| compound | symmetry | case | method | result |
|---|---|---|---|---|
| tungsten titanium oxide (WTiO4) | Pmc21 | F substituting for O (F_{O}) (next to 2 W), on 1 of 16 sublattice sites | PBEsol+DMFT | highest long-lived on-site d-electron moment in the paramagnetic (PM) phase 0.068 μ_B; highest instantaneous on-site magnetic moment of the d electrons 1.249 μ_B |
| intermetallic Co2Pt | Pnma | - | SOGGA11 | density of states N(E) averaged over approximately EF ± 0.4 eV 1.208 states/eV per atom; near-EF spin polarization -52.32 %; maximum spin magnetic moment on a single atom 1.783 μ_B |